First-principles data

Y3Ag4Ge2Si2 (Immm) by r2SCAN => 4p orbital population per Ge atom (occupied states) 3.2, centre of gravity of the occupied Ge 4p states with respect to the Fermi energy -2.79 eV, 3p orbital population per Si atom (occupied states) 3.4, centre of gravity of the occupied Si 3p states with respect to the Fermi energy -3.02 eV
tetragonal IrRhFe (I4mm) by r2SCAN => 3d orbital population per Fe atom (occupied states) 6.5, centre of gravity of the occupied Fe 3d states with respect to the Fermi energy -3.63 eV, 4d orbital population per Rh atom (occupied states) 8.3, centre of gravity of the occupied Rh 4d states with respect to the Fermi energy -3.05 eV, 5d orbital population per Ir atom (occupied states) 7.9, centre of gravity of the occupied Ir 5d states with respect to the Fermi energy -3.60 eV
monoclinic AlAcBaSe4 (P21/m) by r2SCAN+rVV10 => 4p orbital population per Se atom (occupied states) 4.8, selenium 4p band centre (filled states only, valence band top at zero) -2.03 eV
orthorhombic EuTlI3 (Cmcm) by r2SCAN+rVV10 => 5p orbital population per I atom (occupied states) 5.3, iodine 5p band centre (filled states only, valence band top at zero) -3.67 eV
xenotime-type holmium(III) arsenate by r2SCAN => 5d orbital population per Ho atom (occupied states) 1.1, holmium 5d band centre (filled states only, valence band top at zero) -2.76 eV, 4s orbital population per As atom (occupied states) 0.5, arsenic 4s band centre (filled states only, valence band top at zero) -7.89 eV, 4p orbital population per As atom (occupied states) 1.2, arsenic 4p band centre (filled states only, valence band top at zero) -4.39 eV
triclinic CrVP2O8 (P1) by r2SCAN+U => 3d orbital population per Cr atom (occupied states) 4.0, chromium 3d band centre (filled states only, valence band top at zero) -3.93 eV, 3d orbital population per V atom (occupied states) 3.1, vanadium 3d band centre (filled states only, valence band top at zero) -2.48 eV, 3p orbital population per P atom (occupied states) 1.0, phosphorus 3p band centre (filled states only, valence band top at zero) -6.98 eV
tetragonal InRh4TiMg2 (P4/mmm) by r2SCAN => 5p orbital population per In atom (occupied states) 2.5, centre of gravity of the occupied In 5p states with respect to the Fermi energy -3.39 eV
tetragonal VPbF5 (I4/m) by r2SCAN+U => 2p orbital population per F atom (occupied states) 5.6, fluorine 2p band centre (filled states only, valence band top at zero) -5.03 eV
monoclinic Na3AsF6 (P21/c) by r2SCAN => 4s orbital population per As atom (occupied states) 1.8, arsenic 4s band centre (filled states only, valence band top at zero) -7.19 eV, 4p orbital population per As atom (occupied states) 1.2, arsenic 4p band centre (filled states only, valence band top at zero) -5.48 eV, 2p orbital population per F atom (occupied states) 5.7, fluorine 2p band centre (filled states only, valence band top at zero) -3.61 eV
cubic ZnPdZr6 (Pm-3) by r2SCAN => 4d orbital population per Zr atom (occupied states) 3.2, centre of gravity of the occupied Zr 4d states with respect to the Fermi energy -1.28 eV, 4d orbital population per Pd atom (occupied states) 9.1, centre of gravity of the occupied Pd 4d states with respect to the Fermi energy -3.38 eV, 3d orbital population per Zn atom (occupied states) 9.9, centre of gravity of the occupied Zn 3d states with respect to the Fermi energy -6.84 eV
tetragonal TaCuLi2Se4 (P-42m) by r2SCAN+rVV10 => 3d orbital population per Cu atom (occupied states) 9.7, copper 3d band centre (filled states only, valence band top at zero) -1.70 eV, 5d orbital population per Ta atom (occupied states) 3.9, 4p orbital population per Se atom (occupied states) 4.7, selenium 4p band centre (filled states only, valence band top at zero) -2.26 eV
trigonal Ca2SrS3 (P-3m1) by r2SCAN => 3p orbital population per S atom (occupied states) 5.5, sulfur 3p band centre (filled states only, valence band top at zero) -1.31 eV